Within r2SCAN, a Si dangling bond with two C back-bonds and one N back-bond near the nitridated SiO<sub>2</sub>/4H-SiC(11-20) interface (0.6 Å into the 4H-SiC from interface 1, total charge +1, reaction: Si-H + H on an anion → bare Si + H2) (remark: one path at one site in one model; the same calculation in HSE06 missed its lab check) is found to have an energy of the initial state relative to the neutral dangling bond alone, H2 in the gas and a hole at the valence edge of 4H-SiC of -2.76 eV, an energy of the transition state relative to the neutral dangling bond alone, H2 in the gas and a hole at the valence edge of 4H-SiC of -0.76 eV and an energy of the final state relative to the neutral dangling bond alone, H2 in the gas and a hole at the valence edge of 4H-SiC of -1.10 eV.